C-substituted perovskite SrTiO3 (1 C on Ti sites per 4 formula units) (stress-free, space group P1, pseudocubic axes a ≤ b ≤ c) was studied in PBEsol on r²SCAN+rVV10 geometries (remark: not checked against measurements), where its mean Born effective charge of Sr along a equals 2.58 e, its mean Born effective charge of Sr along b equals 2.58 e, its mean Born effective charge of Sr along c equals 2.55 e, its mean Born effective charge of C along a equals 2.53 e, its mean Born effective charge of C along b equals 2.93 e and its mean Born effective charge of C along c equals 2.10 e.
perovskite SrTiO3 with 2 Y for Ti and 1 O vacancy in 8 formula units (lowest arrangement found, stress-free, space group P1, pseudocubic axes a ≤ b ≤ c) was studied in PBEsol on r²SCAN+rVV10 geometries (remark: not checked against measurements), where its mean Born effective charge of Sr along a equals 2.48 e, its mean Born effective charge of Sr along b equals 2.56 e, its mean Born effective charge of Sr along c equals 2.56 e, its mean Born effective charge of Ti along a equals 5.47 e, its mean Born effective charge of Ti along b equals 5.69 e and its mean Born effective charge of Ti along c equals 4.88 e.
SrTiO3 (perovskite) ((111) film clamped to the lattice of SrNbO3, space group Cc, pseudocubic axes a ≤ b ≤ c) was studied in PBEsol on r²SCAN+rVV10 geometries (remark: not checked against measurements), where its mean Born effective charge of Sr along a equals 2.56 e, its mean Born effective charge of Sr along b equals 2.56 e, its mean Born effective charge of Sr along c equals 2.56 e, its mean Born effective charge of Ti along a equals 6.21 e, its mean Born effective charge of Ti along b equals 6.38 e and its mean Born effective charge of Ti along c equals 6.40 e.
a (110) superlattice composed of the perovskites SrTiO3 and CaZrO3 (1 and 1 cation planes in turn, stress-free, space group Ccc2, pseudocubic axes a ≤ b) was studied in PBEsol on r²SCAN+rVV10 geometries (remark: not checked against measurements), where its mean Born effective charge of Sr along a equals 2.46 e, its mean Born effective charge of Sr along b equals 2.46 e, its mean Born effective charge of Sr along c equals 2.60 e, its mean Born effective charge of Ca along a equals 2.49 e, its mean Born effective charge of Ca along b equals 2.49 e and its mean Born effective charge of Ca along c equals 2.56 e.
a (111) superlattice composed of the perovskites SrTiO3 and SrZrO3 (3/1 cation-plane sequence, zero-stress P-1 structure, pseudocubic axis convention a ≤ b ≤ c) was studied in PBEsol on r²SCAN+rVV10 geometries (remark: not checked against measurements), where its mean Born effective charge of Sr along a equals 2.49 e, its mean Born effective charge of Sr along b equals 2.50 e, its mean Born effective charge of Sr along c equals 2.58 e, its mean Born effective charge of Ti along a equals 7.00 e, its mean Born effective charge of Ti along b equals 6.91 e and its mean Born effective charge of Ti along c equals 6.92 e.
SrHfO3 (perovskite) ((111) layer biaxially strained by -2%, P21/c space group, pseudocubic axes a, b, c sorted from shortest to longest) was studied in PBEsol on r²SCAN+rVV10 geometries (remark: not checked against measurements), where its mean Born effective charge of Sr along a equals 2.47 e, its mean Born effective charge of Sr along b equals 2.52 e, its mean Born effective charge of Sr along c equals 2.52 e, its mean Born effective charge of Hf along a equals 5.75 e, its mean Born effective charge of Hf along b equals 5.71 e and its mean Born effective charge of Hf along c equals 5.71 e.
Within PBEsol on r²SCAN+rVV10 geometries, RP-phase Sr4Ti3O10 ((001) film at -0.5% biaxial strain, space group Cmce, the ideal Ruddlesden-Popper cell's axes a ≤ b) (remark: not checked against measurements) is found to have a mean Born effective charge of Sr along a of 2.47 e, a mean Born effective charge of Sr along b of 2.47 e, a mean Born effective charge of Sr along c of 2.67 e, a mean Born effective charge of Ti along a of 7.19 e, a mean Born effective charge of Ti along b of 7.19 e and a mean Born effective charge of Ti along c of 6.13 e.
Within PBEsol on r²SCAN+rVV10 geometries, SrZrO3 (perovskite) (P21/m phase, (001) film, biaxial strain of -1%, a ≤ b in pseudocubic notation) (remark: not checked against measurements) is found to have a mean Born effective charge of Sr along a of 2.50 e, a mean Born effective charge of Sr along b of 2.44 e, a mean Born effective charge of Sr along c of 2.54 e, a mean Born effective charge of Zr along a of 5.97 e, a mean Born effective charge of Zr along b of 5.97 e and a mean Born effective charge of Zr along c of 5.87 e.
Within PBEsol on r²SCAN+rVV10 geometries, a superlattice of alternating (110) layers of rock-salt SrO and BaO (2 and 1 cation planes in turn, stress-free, space group Immm, pseudocubic axes a ≤ b) (remark: not checked against measurements) is found to have a mean Born effective charge of Sr along a of 2.48 e, a mean Born effective charge of Sr along b of 2.48 e, a mean Born effective charge of Sr along c of 2.41 e, a mean Born effective charge of Ba along a of 2.70 e, a mean Born effective charge of Ba along b of 2.70 e and a mean Born effective charge of Ba along c of 2.90 e.
perovskite SrTiO3 with 1 Bi and 1 Li both substituting for Sr per 4 formula units (lowest-energy configuration found, zero stress, space group Pm, pseudocubic axes with a ≤ b ≤ c) was studied in PBEsol on r²SCAN+rVV10 geometries (remark: not checked against measurements), where its mean Born effective charge of Sr along a equals 2.53 e, its mean Born effective charge of Sr along b equals 2.55 e, its mean Born effective charge of Sr along c equals 2.57 e, its mean Born effective charge of Li along a equals 1.25 e, its mean Born effective charge of Li along b equals 1.22 e and its mean Born effective charge of Li along c equals 1.23 e.
perovskite (SrTiO3)_4 containing 1 Sr-site La and 1 Ti-site Al (lowest-energy configuration found, (001) film under -2% biaxial strain, space group P2, pseudocubic axes with a ≤ b) was studied in PBEsol on r²SCAN+rVV10 geometries (remark: not checked against measurements; for one orientation of the dopants), where its mean Born effective charge of Sr along a equals 2.57 e, its mean Born effective charge of Sr along b equals 2.50 e, its mean Born effective charge of Sr along c equals 2.67 e, its mean Born effective charge of La along a equals 4.09 e, its mean Born effective charge of La along b equals 4.39 e and its mean Born effective charge of La along c equals 4.38 e.
Within PBEsol on r²SCAN+rVV10 geometries, perovskite SrTiO3 with 1 Sc and 1 Nb both substituting for Ti per 4 formula units (most stable configuration found, fully relaxed, P1 symmetry, pseudocubic a ≤ b ≤ c) (remark: not checked against measurements) is found to have a mean Born effective charge of Sr along a of 2.50 e, a mean Born effective charge of Sr along b of 2.50 e, a mean Born effective charge of Sr along c of 2.61 e, a mean Born effective charge of Ti along a of 6.73 e, a mean Born effective charge of Ti along b of 6.73 e and a mean Born effective charge of Ti along c of 6.48 e.
SrTiO3 (perovskite) ((111) film clamped to the lattice of SrIrO3, space group Cc, pseudocubic axes a ≤ b ≤ c) was studied in PBEsol on r²SCAN+rVV10 geometries (remark: not checked against measurements), where its mean Born effective charge of Sr along a equals 2.54 e, its mean Born effective charge of Sr along b equals 2.55 e, its mean Born effective charge of Sr along c equals 2.55 e, its mean Born effective charge of Ti along a equals 6.87 e, its mean Born effective charge of Ti along b equals 6.94 e and its mean Born effective charge of Ti along c equals 6.94 e.
Within PBEsol on r²SCAN+rVV10 geometries, Ruddlesden-Popper Sr5Ti4O13 ((001) film clamped to the lattice of SrMoO3, space group Cmc21, the ideal Ruddlesden-Popper cell's axes a ≤ b) (remark: not checked against measurements) is found to have a mean Born effective charge of Sr along a of 2.49 e, a mean Born effective charge of Sr along b of 2.49 e, a mean Born effective charge of Sr along c of 2.64 e, a mean Born effective charge of Ti along a of 6.48 e, a mean Born effective charge of Ti along b of 6.48 e and a mean Born effective charge of Ti along c of 6.42 e.
RP-phase Sr2ZrO4 ((001) film, in-plane strain ε_xx = ε_yy = -2%, space group Pbca, ideal RP cell frame with a ≤ b) was studied in PBEsol on r²SCAN+rVV10 geometries (remark: not checked against measurements), where its mean Born effective charge of Sr along a equals 2.35 e, its mean Born effective charge of Sr along b equals 2.35 e, its mean Born effective charge of Sr along c equals 2.70 e, its mean Born effective charge of Zr along a equals 5.85 e, its mean Born effective charge of Zr along b equals 5.85 e and its mean Born effective charge of Zr along c equals 4.92 e.
Within PBEsol on r²SCAN+rVV10 geometries, perovskite SrTiO3 with 4 Ba for Sr in 8 formula units (one quasi-random cell, (001) film clamped to the lattice of LaNiO3, space group P42mc, pseudocubic axes a ≤ b) (remark: not checked against measurements; functionals give different forms of the perovskite cell; for one orientation of the dopants) is found to have a mean Born effective charge of Sr along a of 2.58 e, a mean Born effective charge of Sr along b of 2.58 e, a mean Born effective charge of Sr along c of 2.68 e, a mean Born effective charge of Ba along a of 2.68 e, a mean Born effective charge of Ba along b of 2.68 e and a mean Born effective charge of Ba along c of 3.00 e.